Ga4PSb3 (space group P3m1), on the lattice of In4PSb3
functional: DFT-PBEsol
lowest q = 0 optical phonon frequency ν<sub>opt</sub> (minus sign if imaginary): 38.59 cm⁻¹

rhombohedral SiP (space group R-3m), at 1.5 GPa
functional: SevenNet-l3i5+D3(BJ) (machine-learned potential)
lowest q = 0 optical phonon frequency ν<sub>opt</sub> (minus sign if imaginary): 86.19 cm⁻¹

hexagonal NaAlAsH (space group P6<sub>3</sub>mc)
functional: DFT-HSE06
lowest q = 0 optical phonon frequency ν<sub>opt</sub> (minus sign if imaginary): 57.11 cm⁻¹

MgCuZn2Se4 (space group I-42m), on the lattice of MgAgZn2Se4
functional: PET-OMAD-S (machine-learned potential)
lowest q = 0 optical phonon frequency ν<sub>opt</sub> (minus sign if imaginary): 72.74 cm⁻¹

tetragonal BaPdTe<sub>2</sub> (space group I-4m2)
functional: SevenNet-l3i5 (machine-learned potential)
lowest q = 0 optical phonon frequency ν<sub>opt</sub> (minus sign if imaginary): 37.17 cm⁻¹

tetragonal TiIrRhIn (space group I-4m2), -1% biaxial strain in the (001) plane
functional: DFT-PBEsol
lowest q = 0 optical phonon frequency ν<sub>opt</sub> (minus sign if imaginary): 139.5 cm⁻¹

trigonal InGa<sub>3</sub>N<sub>3</sub>As (space group P3m1)
functional: PET-OMat-S (machine-learned potential)
lowest q = 0 optical phonon frequency ν<sub>opt</sub> (minus sign if imaginary): 59.41 cm⁻¹

rhombohedral In<sub>5</sub>Al<sub>2</sub>As<sub>5</sub>Bi<sub>2</sub> (space group R3m)
functional: DFT-r2SCAN
lowest q = 0 optical phonon frequency ν<sub>opt</sub> (minus sign if imaginary): 18.67 cm⁻¹